Calculated properties

formula & system & method & remark & molecular ΔE$_{ads}$ (negative for binding) [eV] \\
\hline
clean c-TaN(100), distorted & H2O adsorbed on a full inhibitor layer of butylphosphonic acid (bound by BuPO3H2 → PC4H10O3* + ½ H2; 5.2 per nm²), in-plane cell area 1.54 nm² & rev-vdW-DF2//r²SCAN+rVV10 & r2SCAN+rVV10 missed its lab check on layers' densities and losses; the ideal slab's distortion is peculiar to this cell; the reference surface relaxed to a lower form & -0.10 \\
bare TiN(100) surface & MoCl5 adsorbed on a full inhibitor layer of 1,2-ethanedithiol (bound by ethanedithiol → C2H5S2* + ½ H2; 3.4 per nm²), less one molecule per cell,, in-plane cell area 1.78 nm² & r²SCAN+rVV10 & not checked against measurements; the reference layer relaxed to a lower form & -4.04 \\
bare Mo(110) surface & H2 adsorbed on a full inhibitor layer of benzenethiol (bound by PhSH → C6H5S* + ½ H2; 2.0 per nm²), in-plane cell area 1.54 nm² & rev-vdW-DF2//r²SCAN+rVV10 & r2SCAN+rVV10 missed its lab check on layers' densities and losses; includes a rearrangement of the surface & -0.21 \\
bare amorphous HfO2 & bis(cyclopentadienyl)ruthenium adsorbed, 1.19 nm² cell & rev-vdW-DF2//r²SCAN+rVV10 & this method missed its lab check on desorption; one patch of a glass that a learned potential made & -0.96 \\
bare Ru(0001) surface & bis(ethylcyclopentadienyl)ruthenium adsorbed on a full inhibitor layer of 1-hexene (bound by BuCHCH2 → C6H11* + ½ H2; 4.4 per nm²), less one molecule per cell,, in-plane cell area 1.57 nm² & optB88-vdW//r²SCAN+rVV10 & not checked against measurements & -1.28 \\
bare W(110) surface & MoCl5 adsorbed on a full inhibitor layer of butylsilane (bound by SiH3(nBu) → SiC4H11* + ½ H2; 4.7 per nm²), less one molecule per cell,, in-plane cell area 1.48 nm² & rev-vdW-DF2//r²SCAN+rVV10 & not checked against measurements; the adsorbed precursor is ionized, so this holds only at about one per cell; the reference layer relaxed to a lower form & -1.65 \\
a-MoO$_3$ with 4.1 OH/nm² (Mo native oxide model) & tetrakis(dimethylamido)hafnium adsorbed on a full inhibitor layer of butanethiol (bound by BuSH + OH* → C4H9S* + H2O; 4.1 per nm²), in-plane cell area 1.46 nm² & r²SCAN+rVV10 & not checked against measurements; one patch of a glass that a learned potential made & -0.95 \\
amorphous Si3N4 with 4.3 F and 4.3 NH per nm² & bis(ethylbenzene)molybdenum adsorbed, 1.16 nm² cell & optB88-vdW//r²SCAN+rVV10 & not checked against measurements; a structure isn't fully relaxed; crowded by its periodic images; one patch of a glass that a learned potential made; the slab has a lower form & -1.20 \\
bare Rh(111) surface & tetrakis(dimethylamido)hafnium adsorbed on a full inhibitor layer of butanethiol (bound by BuSH → C4H9S* + ½ H2; 7.0 per nm²), in-plane cell area 0.99 nm² & optB88-vdW//r²SCAN+rVV10 & not checked against measurements; its electronic state is in doubt; r2SCAN+rVV10's magnetism here may be an artefact & -0.74 \\
SiO$_2$(101) (α-cristobalite, 4.9 Si-H/nm²) & methoxo(methyl)bis(methylcyclopentadienyl)hafnium adsorbed, in-plane cell area 1.63 nm² & ωB97M-V//r²SCAN+rVV10 & not checked against measurements & -0.72 \\
bare Cu(110) surface & tricarbonyl(trimethylenemethane)ruthenium adsorbed, in-plane cell area 1.08 nm² & RPBE//r²SCAN+rVV10 & not checked against measurements; the adsorbed molecule has a nearly broken bond & -0.08 \\
amorphous WO3 with 4.1 OH per nm² (a model of tungsten's native oxide), carrying the product of O-H* + Ru(EtCp)(NC4H4) → O-Ru(EtCp)* + pyrrole & H2 adsorbed, in-plane cell area 1.46 nm² & r²SCAN+rVV10 & not checked against measurements; includes a rearrangement of the surface; one patch of a glass that a learned potential made; the reference surface relaxed to a lower form & -0.46 \\
amorphous Al$_2$O$_3$ with 7.2 × 10¹⁴ F atoms/cm² & tetrakis(dimethylamido)hafnium adsorbed on a full inhibitor layer of (dimethylamino)trimethylsilane (bound by SiMe3(NMe2) → SiMe3(NMe2)*; 0.9 per nm²), in-plane cell area 1.11 nm² & rev-vdW-DF2//r²SCAN+rVV10 & not checked against measurements; crowded by its periodic images; includes a rearrangement of the surface; one patch of a glass that a learned potential made; the slab has a lower form & -0.84 \\
Si(100)-(2×1), with one Cl on each dimer atom & methoxo(methyl)bis(methylcyclopentadienyl)hafnium adsorbed, 1.18 nm² cell & optB88-vdW//r²SCAN+rVV10 & not checked against measurements & -0.84 \\